First-principles data

At the r2SCAN+rVV10 level, GaAlO3 [Pna21] shows a volume of 10 Å³ per atom.

At the r²SCAN level, TaGdB4 [Pbam] shows a volume of 11 Å³ per atom.

At the r²SCAN level, Rh6CaSi3As [P-6m2] shows a volume of 15 Å³ per atom.

According to r²SCAN, CaMg2F6 [C2/m] has a volume of 13 Å³ per atom.